Simulation summary

Compound; Functional; Remark; Energy per atom to add monolayer 1 from the unstrained bulk metal (negative if it wets) [eV]; Energy per atom to add monolayer 2 from the unstrained bulk metal [eV]; Energy per atom to add monolayer 3 from the unstrained bulk metal [eV]; Change in surface energy from the first monolayer, against the bulk metal [J/m²]; Binding energy per atom of the first monolayer against free atoms (positive if bound) [eV]; Energy per atom to bury the first monolayer under the substrate's top layer [eV]
epitaxial Zn strained to the in-plane lattice of Fe(100); r²SCAN+rVV10; this method missed its lab check on wetting; -0.55; 0.02; 0.07; -1.08; 2.23; 0.92